DFT results

amorphous In-Ga-Zn-O (In:Ga:Zn = 1:1:2), O atom (bonded to 4 In at 2.15 to 2.41 Å), defect-free, quenched sample 3; r2SCAN meta-GGA (remark: such values missed their lab check; a learned potential made the glass); nuclear quadrupole coupling constant C_Q of ¹⁷O -1.90 MHz; asymmetry parameter η of the electric field gradient tensor 0.87
amorphous In-Ga-Zn-O (In:Ga:Zn = 2:3:1), O atom (bonded to 1 In and 2 Ga; to 3 Ga without the defect; 3.26 Å from the defect) at interstitial H (charge -1; as a hydroxyl; nearest metals Zn at 2.5 Å, Ga at 2.5 Å, Ga at 2.6 Å, Ga at 2.8 Å and Ga at 3.2 Å); r2SCAN meta-GGA (remark: such values missed their lab check; a learned potential made the glass; metals trap two of the electrons, and in HSE06 such forms are almost never as stable as charge +1); nuclear quadrupole coupling constant C_Q of ¹⁷O 4.99 MHz; asymmetry parameter η of the electric field gradient tensor 0.31
amorphous InGaZnO4 (cooled at 270 K/ps), O atom (bonded to 2 In and 1 Zn; 3.65 Å from the defect) at an O vacancy holding one H (charge -1; as H on metal; the missing O was bonded to 2 In and 1 Zn; nearest metals In at 1.9 Å, In at 2.0 Å, In at 2.6 Å, Ga at 3.2 Å and Ga at 3.3 Å); r2SCAN meta-GGA (remark: such values missed their lab check; a learned potential made the glass; metals trap two of the electrons, and in HSE06 such forms are almost never as stable as charge +1; includes a lasting rearrangement of the glass); nuclear quadrupole coupling constant C_Q of ¹⁷O 4.17 MHz; asymmetry parameter η of the electric field gradient tensor 0.37
amorphous In-Ga-Zn-O (In:Ga:Zn = 2:1:3), O atom (bonded to 1 In and 3 Zn; 2.52 Å from the defect) at interstitial H (charge -1; as H on metal; nearest metals Zn at 1.6 Å, Zn at 1.7 Å, In at 2.9 Å, In at 3.1 Å and Zn at 3.3 Å); HSE06 on r²SCAN geometries (remark: such values missed their lab check; a learned potential made the glass; usually not the lowest form at this charge); nuclear quadrupole coupling constant C_Q of ¹⁷O -3.14 MHz
amorphous In-Ga-Zn oxide (In:Ga:Zn = 5:1:3), O atom (bonded to 3 In and 1 Zn; 3.83 Å from the defect) at interstitial H (charge -1; as H on metal; nearest metals Zn at 1.7 Å, In at 1.8 Å, Zn at 2.6 Å, Zn at 3.1 Å and Ga at 3.2 Å); r2SCAN meta-GGA (remark: such values missed their lab check; a learned potential made the glass; usually not the lowest form at this charge); nuclear quadrupole coupling constant C_Q of ¹⁷O -2.29 MHz; asymmetry parameter η of the electric field gradient tensor 0.84
amorphous In-Ga-Zn-O (In:Ga:Zn = 2:1:1), O atom (bonded to 2 In and 2 Zn; 3.98 Å from the defect) at interstitial H (charge -1; as a hydroxyl; nearest metals In at 2.5 Å, In at 2.7 Å, Zn at 2.8 Å, Zn at 2.8 Å and In at 2.9 Å); HSE06 on r²SCAN geometries (remark: such values missed their lab check; a learned potential made the glass; the structure isn't a minimum in HSE06; metals trap two of the electrons, and in HSE06 such forms are almost never as stable as charge +1; includes a lasting rearrangement of the glass); nuclear quadrupole coupling constant C_Q of ¹⁷O 1.66 MHz
amorphous In-Ga-Zn oxide (In:Ga:Zn = 2:2:1), O atom (bonded to 1 In, 1 Ga and 2 Zn; 3.61 Å from the defect) at interstitial H (charge +1; as a hydroxyl; nearest metals Ga at 2.4 Å, In at 2.5 Å, Ga at 2.5 Å, Zn at 2.6 Å and Ga at 2.9 Å); HSE06 on r²SCAN geometries (remark: such values missed their lab check; a learned potential made the glass); nuclear quadrupole coupling constant C_Q of ¹⁷O -1.58 MHz
amorphous Ga₂O₃, O atom (neighbours Ga at 1.81 Å (which has 4 O), Ga at 1.96 Å (5 O), Ga at 2.07 Å (4 O); 2.69 Å from the defect) at interstitial H (charge -1; as H on metal; nearest metals Ga at 1.5 Å, Ga at 2.9 Å, Ga at 2.9 Å, Ga at 3.0 Å and Ga at 3.3 Å); HSE06 on r²SCAN geometries (remark: such values missed their lab check; a learned potential made the glass; usually not the lowest form at this charge); nuclear quadrupole coupling constant C_Q of ¹⁷O -6.07 MHz; asymmetry parameter η of the electric field gradient tensor 0.81
amorphous In-Ga oxide (In:Ga = 1:1), O atom (bonded to 3 In and 1 Ga; 2.90 Å from the defect) at an O vacancy holding one H (charge +1; as H on metal; the missing O was bonded to 3 In and 1 Ga; nearest metals Ga at 1.9 Å, In at 2.2 Å, In at 2.5 Å, In at 2.8 Å and In at 3.2 Å); LAK on r²SCAN geometries (remark: such values missed their lab check; a learned potential made the glass); nuclear quadrupole coupling constant C_Q of ¹⁷O 1.99 MHz
amorphous oxide of Ga and Zn in the atomic ratio 1:5, O atom (bonded to 1 Ga and 3 Zn at 1.88 to 2.11 Å), defect-free, quenched sample 1; HSE06 on r²SCAN geometries (remark: such values missed their lab check; a learned potential made the glass; the sign means little, as η is near 1); nuclear quadrupole coupling constant C_Q of ¹⁷O -3.00 MHz
amorphous In-Ga-Zn-O (In:Ga:Zn = 10:1:1), O atom (bonded to 4 In; 3.42 Å from the defect) at an O vacancy holding two H (charge 0; as two H on metals; the missing O was bonded to 3 In and 1 Zn; nearest metals In at 2.1 Å, In at 2.2 Å, Zn at 2.3 Å, In at 3.1 Å and In at 3.2 Å); LAK on r²SCAN geometries (remark: such values missed their lab check; a learned potential made the glass); nuclear quadrupole coupling constant C_Q of ¹⁷O -1.97 MHz
amorphous In-Ga-Zn-O (In:Ga:Zn = 1:3:2), O atom (bonded to 1 In, 1 Ga and 2 Zn at 1.90 to 2.16 Å), defect-free, quenched sample 5; HSE06 on r²SCAN geometries (remark: such values missed their lab check; a learned potential made the glass); nuclear quadrupole coupling constant C_Q of ¹⁷O 3.13 MHz
amorphous Ga-Zn oxide (Ga:Zn = 2:1), O atom (bonded to 2 Ga and 1 Zn; 2.42 Å from the defect) at an O vacancy holding one H (charge -1; as H on metal; the missing O was bonded to 2 Ga and 1 Zn; nearest metals Ga at 1.3 Å, Ga at 2.0 Å, Zn at 2.1 Å, Ga at 3.1 Å and Ga at 3.3 Å); r2SCAN meta-GGA (remark: such values missed their lab check; a learned potential made the glass; metals trap two of the electrons, and in HSE06 such forms are almost never as stable as charge +1); nuclear quadrupole coupling constant C_Q of ¹⁷O 4.31 MHz; asymmetry parameter η of the electric field gradient tensor 0.06
amorphous oxide of Ga and Zn in the atomic ratio 1:1, O atom (bonded to 2 Ga and 1 Zn at 1.86 to 1.96 Å) (the lower in coupling of 2 such), defect-free, quenched sample 1; r²SCAN with semicore states (remark: such values missed their lab check; a learned potential made the glass); nuclear quadrupole coupling constant C_Q of ¹⁷O 6.07 MHz
amorphous In-Ga-Zn oxide (In:Ga:Zn = 2:1:2), O atom (bonded to 3 In and 1 Zn; 3.77 Å from the defect) at interstitial H (charge -1; as a hydroxyl; nearest metals In at 2.6 Å, In at 2.6 Å, Zn at 2.7 Å, Zn at 2.8 Å and Zn at 3.0 Å); r2SCAN meta-GGA (remark: such values missed their lab check; a learned potential made the glass; it may ionize in a larger cell; metals trap two of the electrons, and in HSE06 such forms are almost never as stable as charge +1; includes a lasting rearrangement of the glass); nuclear quadrupole coupling constant C_Q of ¹⁷O -1.96 MHz; asymmetry parameter η of the electric field gradient tensor 0.33
amorphous In-Ga-Zn oxide (In:Ga:Zn = 3:1:2), O atom (bonded to 2 In, 1 Ga and 1 Zn at 1.90 to 2.15 Å), defect-free, quenched sample 3; HSE06 on r²SCAN geometries (remark: such values missed their lab check; a learned potential made the glass); nuclear quadrupole coupling constant C_Q of ¹⁷O 1.34 MHz
amorphous oxide of In and Zn in the atomic ratio 1:5, O atom (bonded to 1 In and 3 Zn at 1.94 to 2.20 Å), defect-free, quenched sample 1; HSE06 on r²SCAN geometries (remark: such values missed their lab check; a learned potential made the glass); nuclear quadrupole coupling constant C_Q of ¹⁷O -2.78 MHz
amorphous In-Ga oxide (In:Ga = 2:1), O atom (bonded to 4 In at 2.20 to 2.27 Å), defect-free, quenched sample 1; LAK on r²SCAN geometries (remark: such values missed their lab check; a learned potential made the glass); nuclear quadrupole coupling constant C_Q of ¹⁷O 2.42 MHz
amorphous In₂O₃, O atom (bonded to 4 In at 2.10 to 2.38 Å), defect-free, quenched sample 2; HSE06 on r²SCAN geometries (remark: such values missed their lab check; a learned potential made the glass; the sign means little, as η is near 1); nuclear quadrupole coupling constant C_Q of ¹⁷O -2.35 MHz
amorphous oxide of In and Zn in the atomic ratio 1:3, O atom (bonded to 1 In and 3 Zn; 2.70 Å from the defect) at an O vacancy holding one H (charge +1; as H on metal; the missing O was bonded to 3 In and 1 Zn; nearest metals Zn at 2.0 Å, In at 2.1 Å, In at 2.2 Å, In at 2.7 Å and Zn at 2.8 Å); HSE06 on r²SCAN geometries (remark: such values missed their lab check; a learned potential made the glass; the sign means little, as η is near 1); nuclear quadrupole coupling constant C_Q of ¹⁷O 2.69 MHz
amorphous In-Zn oxide (In:Zn = 1:1), O atom (of a hydroxyl; neighbours In at 2.16 Å (which has 6 O), In at 2.18 Å (5 O); H at 0.986 Å; 0.99 Å from the defect) at interstitial H (charge -1; as a hydroxyl; nearest metals In at 2.6 Å, In at 2.6 Å, Zn at 2.7 Å, In at 2.7 Å and In at 2.9 Å); LAK on r²SCAN geometries (remark: such values missed their lab check; a learned potential made the glass; it may ionize in a larger cell; metals trap two of the electrons, and in HSE06 such forms are almost never as stable as charge +1); nuclear quadrupole coupling constant C_Q of ¹⁷O 6.85 MHz; asymmetry parameter η of the electric field gradient tensor 0.58
amorphous oxide of In and Ga in the atomic ratio 1:2, O atom (bonded to 1 In and 2 Ga; 3.24 Å from the defect) at interstitial H (charge +1; as a hydroxyl; nearest metals Ga at 2.5 Å, Ga at 2.5 Å, Ga at 2.7 Å, Ga at 3.3 Å and Ga at 3.5 Å); LAK on r²SCAN geometries (remark: such values missed their lab check; a learned potential made the glass); nuclear quadrupole coupling constant C_Q of ¹⁷O 4.88 MHz
amorphous In-Ga-Zn oxide (In:Ga:Zn = 1:2:1), O atom (bonded to 2 Ga and 1 Zn; to 3 Ga without the defect; 2.30 Å from the defect) at an O vacancy (charge +2; the missing O was bonded to 3 Ga; nearest metals Ga at 2.0 Å, Ga at 2.1 Å, Ga at 2.2 Å, Zn at 2.7 Å and Zn at 3.1 Å); LAK on r²SCAN geometries (remark: such values missed their lab check; a learned potential made the glass); nuclear quadrupole coupling constant C_Q of ¹⁷O 4.71 MHz